First-principles data

We ran r²SCAN on interstitial hydrogen in amorphous InGaZnO4 quenched at 270 K/ps (simulation cell of 168 atoms, sample ID 8) (remark: a learned potential made the glass; the activation energy is too high, to judge by measurements) and found that its minimax barrier for long-range diffusion starting at the lowest-energy site, charge state +1 is 1.14 eV.